| Formula | Symmetry | Theory | Shear modulus [GPa] | Young's modulus [GPa] |
|---|---|---|---|---|
| Rb2Ca2Si2O7 | P-31m | r²SCAN+rVV10 | 57 | 145 |
| La4Sb3Te | I4/mmm | r²SCAN+rVV10 | 34 | 85 |
| TiAl3-type Pt3V | - | r²SCAN | 119 | 309 |
| FeMnZr | Amm2 | r²SCAN | 76 | 185 |
| Nd3FeO6 | Cmc21 | r²SCAN+U | 55 | 146 |
| Ag2BaS4Si | I222 | r²SCAN+rVV10 | 19 | 51 |
| FeIrMg | Imma | r²SCAN | 68 | 178 |
| AlIr3Lu2 | P63/mmc | r²SCAN | 79 | 209 |
| CaSb4Te7 | P-3m1 | r²SCAN+rVV10 | 20 | 50 |
| Co5Fe3 | P4/mmm | r²SCAN | 116 | 292 |
| Ba3F12Sc2 | P4/mbm | r²SCAN | 30 | 77 |
| AsCrNaO5 | C2/c | r²SCAN | 57 | 145 |
| Li2CdGeO4 | Pmn21 | r²SCAN | 37 | 97 |
| As7CoHg8P8 | P1 | r²SCAN+rVV10 | 12 | 32 |
| B6Co21V2 | Fm-3m | r²SCAN | 108 | 281 |
| Li3Cr2VO6 | C2/m | r²SCAN+U | 85 | 211 |
| Cu2Pd3 | P4/mmm | r²SCAN | 45 | 124 |
| FeSb3 skutterudite | - | r²SCAN | 51 | 123 |
| La2SnTe | C2/c | r²SCAN+rVV10 | 29 | 74 |
| SrAg2 | Imma | GGA-PBEsol | 20 | 53 |
| CaCu4P2 | P42/mnm | r²SCAN | 61 | 156 |
| Tc3Fe13 | Amm2 | r²SCAN | 79 | 209 |
| alpha-Cu3V2O8 | P-1 | r²SCAN+U | 34 | 90 |
| Cu3Ga2Pd4 | P-3m1 | r²SCAN | 53 | 144 |